Calculated properties

* G-phase Zr6Ni7Al16: r2SCAN permittivity at 633 nm (ε1) 4.4, permittivity at 633 nm (ε2) 27
* ScHfSb (P4/nmm, tetragonal): r2SCAN volume 22.8 Å³/atom
* CrMnAs (P4/nmm, tetragonal): r2SCAN colour CIELAB (L*) 72, colour CIELAB (a*) -1, colour CIELAB (b*) 2, colour CIELAB (C*) 2
* Sc7GeS5 (Cmcm): r2SCAN elastic constant (C11) 168 GPa, elastic constant (C12) 75.7 GPa, elastic constant (C13) 57.6 GPa, elastic constant (C22) 150 GPa, elastic constant (C23) 70.0 GPa, elastic constant (C33) 175 GPa